Calculated properties

With the Bethe-Salpeter equation (on r²SCAN's bands, from HSE06's gap), we obtain for Cs2AgBiBr6 (Fm-3m) (gap: HSE06) a photon energy of the first bright exciton (counted from HSE06's gap) of 2.87 eV.

With the Bethe-Salpeter equation (on r²SCAN's bands, from HSE06's gap), we obtain for alpha-BIBO (No. 5) (gap: HSE06) a photon energy of the first bright exciton (counted from HSE06's gap) of 4.78 eV.

Calculations on rock-salt baria (No. 225) (gap: HSE06) with the Bethe-Salpeter equation (on r²SCAN's bands, from HSE06's gap) yield a photon energy of the first bright exciton (counted from HSE06's gap) of 3.17 eV.

With the Bethe-Salpeter equation (on r²SCAN's bands, from HSE06's gap), we obtain for KTh2V3O12 (C2/c) (gap: HSE06) a photon energy of the first bright exciton (counted from HSE06's gap) of 3.68 eV.

With the Bethe-Salpeter equation (on r²SCAN's bands, from HSE06's gap), we obtain for triclinic LiBr3·2H2O (No. 1) (gap: HSE06) a photon energy of the first bright exciton (counted from HSE06's gap) of 2.60 eV.

Calculations on orthorhombic W2O5Cl2 (No. 42) (gap: HSE06) with the Bethe-Salpeter equation (on r²SCAN's bands, from HSE06's gap) yield a photon energy of the first bright exciton (counted from HSE06's gap) of 2.96 eV.

Calculations on ilmenite-type LiNbO3 (R-3) (gap: HSE06) with the Bethe-Salpeter equation (on r²SCAN's bands, from HSE06's gap) yield a photon energy of the first bright exciton (counted from HSE06's gap) of 4.45 eV.